DFT results

ordered Cs₀.₅K₀.₃₇₅Na₀.₁₂₅Br in R3̄m | r²SCAN+rVV10 shifted to the HSE06 gap | ordinary index no at 589 nm (E ⊥ c) 1.66 | refractive index along the c axis at 589 nm 1.67
CmSiS₃ in P2₁/c | r²SCAN shifted to the HSE06 gap | refractive index (589 nm, 47° from c) 2.56 | real part of the refractive index at 589 nm with the electric field 13° off the a axis 2.58 | b-axis refractive index at 589 nm 2.58
NaTlO₂ in R3̄m | r²SCAN shifted to the HSE06 gap | ordinary index no at 589 nm (E ⊥ c) 2.32 | refractive index along the c axis at 589 nm 2.21
BiSe2 in C2/m | r²SCAN+rVV10 shifted to the HSE06 gap | real part of the refractive index at 589 nm with the electric field 46° off the a axis 3.71 | b-axis refractive index at 589 nm 4.19 | refractive index (589 nm, 28° from c) 4.56
HgGeBr₂ in R3m | r²SCAN+rVV10 shifted to the HSE06 gap | ordinary index no at 589 nm (E ⊥ c) 2.78 | refractive index along the c axis at 589 nm 2.74
C₆H₂₂Cl₄N₂Sn in P1̄ | r²SCAN+rVV10 shifted to the HSE06 gap | refractive index (589 nm, 8° from c) 1.68 | real part of the refractive index at 589 nm with the electric field 19° off the a axis 1.68 | refractive index at 589 nm in a direction 24° from the b axis 1.70
iron pyroborate (Fe₂B₂O₅) in P1 | r²SCAN+U shifted to the HSE06 gap | real part of the refractive index at 589 nm with the electric field 41° off the a axis 1.74 | refractive index (589 nm, 39° from c) 1.81 | refractive index at 589 nm in a direction 14° from the b axis 1.85
potassium lutetium double molybdate (KLuMo₂O₈) in Pbcn | r²SCAN shifted to the HSE06 gap | index of refraction along a at a wavelength of 589 nm 2.01 | b-axis refractive index at 589 nm 2.01 | refractive index along the c axis at 589 nm 2.00
LiGaPaCl6 in P-31c | r²SCAN+rVV10 shifted to the HSE06 gap | ordinary index no at 589 nm (E ⊥ c) 1.82 | refractive index along the c axis at 589 nm 1.81
La₅FeRe₃O₁₆ in P1̄ | r²SCAN+U shifted to the HSE06 gap | real part of the refractive index at 589 nm with the electric field 44° off the a axis 2.21 | refractive index at 589 nm in a direction 39° from the b axis 2.81 | refractive index (589 nm, 27° from c) 3.02
ZnMnAl4Se8 in P-4 | r²SCAN+rVV10 shifted to the HSE06 gap | ordinary index no at 589 nm (E ⊥ c) 2.47 | refractive index along the c axis at 589 nm 2.46
schafarzikite-type MgSb₂O₄ | r²SCAN shifted to the HSE06 gap | ordinary index no at 589 nm (E ⊥ c) 2.10 | refractive index along the c axis at 589 nm 2.16